Computed values

An O atom (bonded to 1 In, 1 Ga and 2 Zn; 2.89 Å from the defect) at an O vacancy holding one H (charge -1; as H on metal; the missing O was bonded to 1 Ga and 2 Zn; nearest metals Ga at 1.8 Å, Zn at 2.0 Å, Zn at 2.7 Å, Ga at 3.0 Å and Ga at 3.3 Å) in amorphous InGaZnO4 (cooled at 3 K/ps) was studied in LAK on r2SCAN geometries (remark: such values missed their lab check; a learned potential made the glass; metals trap two of the electrons, and in HSE06 such forms are almost never as stable as charge +1; includes a lasting rearrangement of the glass), where its NQCC C_Q for ¹⁷O equals -2.27 MHz.